Simulation summary

At the HSE06 level, Fe on Ga's site next to Li on Ga's site in wurtzite GaN (P63mc) (charge -1, spin 3, about Cs symmetry, nucleus: Fe with 4 N at 1.88 to 2.00 Å, part of the defect and with the most spin) (remark: transition-metal guests' couplings missed their lab check; a state with opposed spins is lower; not HSE06's ground state; the orbital term is left out, and may be large) shows a ⁵⁷Fe hyperfine principal value of smallest magnitude of -11.9 MHz, a ⁵⁷Fe hyperfine coupling constant A2 (principal values A1, A2, A3 in order of magnitude) of -12.1 MHz, a ⁵⁷Fe hyperfine A-tensor principal value (largest in magnitude) of -12.4 MHz and a core-electron contribution to the iron-57 contact hyperfine constant of -22.6 MHz.